Calculated properties

Formula	Case	Method	Remark	Result
InGaZnO$_{4}$ (amorphous, quench rate = 270 K/ps)	Zn atom (bonded to 4 O; 3.56 Å from the defect) at an O vacancy (charge +2; the missing O was bonded to 1 In, 1 Ga and 1 Zn; nearest metals In at 2.6 Å, Zn at 2.7 Å, Zn at 2.8 Å, Ga at 2.9 Å and In at 3.1 Å)	LAK on r2SCAN geometries	such values missed their lab check; a learned potential made the glass; includes a lasting rearrangement of the glass	⁶⁷Zn NQCC (C_Q) -20.0 MHz
gaseous SiI(NMe2)	name: (dimethylamido)iodosilicon	binary-encounter-Bethe (BEB) theory on Hartree-Fock orbitals with an ωB97M-V threshold	not checked against measurements	total electron ionization cross section at 10 eV 0.438 Å²; total electron ionization cross section at 12 eV 1.86 Å²; total electron ionization cross section at 15 eV 4.08 Å²; total electron ionization cross section at 20 eV 7.71 Å²; total electron ionization cross section at 30 eV 12.5 Å²; total electron ionization cross section at 50 eV 15.7 Å²